DFT results

formula & symmetry & method & result \\
\hline
La2Ni15Ag2 & R-3m, No. 166 & r2SCAN meta-GGA & EFG V_zz (La) 6.41 ×10²¹ V/m²; EFG asymmetry parameter η at the La site 0.00; size of the La NMR quadrupolar coupling C_Q 31.9 MHz; highest nuclear quadrupole resonance frequency of lanthanum 6.84 MHz; EFG V_zz (Ag) 8.73 ×10²¹ V/m²; EFG asymmetry parameter η at the Ag site 0.00 \\
HeAs2O3 & Fd-3m, No. 227 & r2SCAN+rVV10 & EFG V_zz (O) 12.1 ×10²¹ V/m²; EFG asymmetry parameter η at the O site 0.70; size of the O NMR quadrupolar coupling C_Q 7.50 MHz; highest nuclear quadrupole resonance frequency of oxygen 2.08 MHz \\
YSc2Cu4Si4 & Immm, No. 71 & r2SCAN meta-GGA & EFG V_zz (Y) 3.15 ×10²¹ V/m²; EFG asymmetry parameter η at the Y site 0.05; EFG V_zz (Sc) 1.69 ×10²¹ V/m²; EFG asymmetry parameter η at the Sc site 0.30; size of the Sc NMR quadrupolar coupling C_Q 9.00 MHz; highest nuclear quadrupole resonance frequency of scandium 1.91 MHz \\
Ti2CTe & P63/mmc, No. 194 & r2SCAN meta-GGA & EFG V_zz (Te) 1.38 ×10²¹ V/m²; EFG asymmetry parameter η at the Te site 0.00 \\
Na2Li3IrO6 & C2/m & r2SCAN meta-GGA & EFG V_zz (Na) -0.43 ×10²¹ V/m²; EFG asymmetry parameter η at the Na site 0.80; size of the Na NMR quadrupolar coupling C_Q 1.08 MHz; highest nuclear quadrupole resonance frequency of sodium 0.597 MHz \\
Al2TeS4 & I4/m, No. 87 & r2SCAN meta-GGA & EFG V_zz (S) -5.53 ×10²¹ V/m²; EFG asymmetry parameter η at the S site 0.87; size of the S NMR quadrupolar coupling C_Q 9.28 MHz; highest nuclear quadrupole resonance frequency of sulfur 5.19 MHz \\
Ba4GeI3 & P2/c, No. 13 & r2SCAN+rVV10 & EFG V_zz (Ge) 0.95 ×10²¹ V/m²; EFG asymmetry parameter η at the Ge site 0.81; size of the Ge NMR quadrupolar coupling C_Q 4.48 MHz; highest nuclear quadrupole resonance frequency of germanium 0.706 MHz \\
C12H11BrO4S & P-1, No. 2 & r2SCAN+rVV10 & EFG V_zz (S) -20.1 ×10²¹ V/m²; EFG asymmetry parameter η at the S site 0.23; size of the S NMR quadrupolar coupling C_Q 33.8 MHz; highest nuclear quadrupole resonance frequency of sulfur 17.0 MHz; EFG V_zz (Br) 73.1 ×10²¹ V/m²; EFG asymmetry parameter η at the Br site 0.08 \\
MnAlO4 & I41md, No. 109 & r2SCAN+U & EFG V_zz (Mn) -2.45 ×10²¹ V/m²; EFG asymmetry parameter η at the Mn site 0.49; size of the Mn NMR quadrupolar coupling C_Q 19.5 MHz; highest nuclear quadrupole resonance frequency of manganese 5.62 MHz; EFG V_zz (Al) 0.58 ×10²¹ V/m²; EFG asymmetry parameter η at the Al site 0.46 \\
SrRhPtGe2 & I-4m2, No. 119 & r2SCAN meta-GGA & EFG V_zz (Ge) 5.02 ×10²¹ V/m²; EFG asymmetry parameter η at the Ge site 0.50; size of the Ge NMR quadrupolar coupling C_Q 23.8 MHz; highest nuclear quadrupole resonance frequency of germanium 3.88 MHz \\
La8Co3Pd2 & C2/m, No. 12 & r2SCAN meta-GGA & EFG V_zz (Pd) -3.84 ×10²¹ V/m²; EFG asymmetry parameter η at the Pd site 0.87; size of the Pd NMR quadrupolar coupling C_Q 61.3 MHz; highest nuclear quadrupole resonance frequency of palladium 16.6 MHz \\
BaSrZn4 & Immm, No. 71 & r2SCAN meta-GGA & EFG V_zz (Ba) -7.39 ×10²¹ V/m²; EFG asymmetry parameter η at the Ba site 0.19; size of the Ba NMR quadrupolar coupling C_Q 42.2 MHz; highest nuclear quadrupole resonance frequency of barium 21.2 MHz; EFG V_zz (Sr) -2.86 ×10²¹ V/m²; EFG asymmetry parameter η at the Sr site 0.84 \\
TlCeBr4 & C2/c, No. 15 & r2SCAN+U & EFG V_zz (Tl) -5.04 ×10²¹ V/m²; EFG asymmetry parameter η at the Tl site 0.00 \\
In2SnTe4 & P-42m & r2SCAN+rVV10 & EFG V_zz (Te) -27.3 ×10²¹ V/m²; EFG asymmetry parameter η at the Te site 0.40 \\
Rb2CuPu3O12 & P-1, No. 2 & r2SCAN+U & EFG V_zz (Rb) -2.20 ×10²¹ V/m²; EFG asymmetry parameter η at the Rb site 0.16; size of the Rb NMR quadrupolar coupling C_Q 7.09 MHz; highest nuclear quadrupole resonance frequency of rubidium 3.56 MHz; EFG V_zz (Cu) -13.4 ×10²¹ V/m²; EFG asymmetry parameter η at the Cu site 0.03 \\
Li3Tl3MgCl8 & R-3m, No. 166 & r2SCAN+rVV10 & EFG V_zz (Mg) 0.21 ×10²¹ V/m²; EFG asymmetry parameter η at the Mg site 0.00; size of the Mg NMR quadrupolar coupling C_Q 1.02 MHz; highest nuclear quadrupole resonance frequency of magnesium 0.305 MHz \\